First-principles data

compound	symmetry	functional	mean distance from the Pb site to its first shell of neighbours [Å]
monoclinic lead hafnate	Cm	GGA-PBE	2.628
monoclinic CPb3	Pm	GGA-PBEsol	2.931
monoclinic Pb3C2Ge	Cm	GGA-PBEsol	2.338
monoclinic GePb5C5Sn	Cm	GGA-PBEsol	2.336